Calculated properties

## β-Si₃N₄(0001) with 6.0 NH₂/nm² and 6.0 NH/nm², band of the N-H stretch of hydrogen-bonded NH bonded to two Si (mixed with the antisymmetric C-H stretch of CH2 bonded to C and Si; the lower in wavenumber of 2 such; 2 modes per cell) at the reacting site after the step N-H* + Si(nPr)Cl3 → N-Si(nPr)Cl2* + HCl, 1.5 nm² per periodic cell
PBEsol results
remark: such values missed their lab check in r2SCAN+rVV10; the product may have lower forms
ω_harm (intensity-weighted mean): 2890 1/cm